With DFT-r2SCAN, we obtain for hexagonal Zn2Sr (P6/mmm, No. 191) a crystallographic density D_x of 4.84 g cm⁻³, an E_hull (compound itself excluded from the hull) of -19 meV per atom and a DOS(E_F) of 0.71 per eV per atom.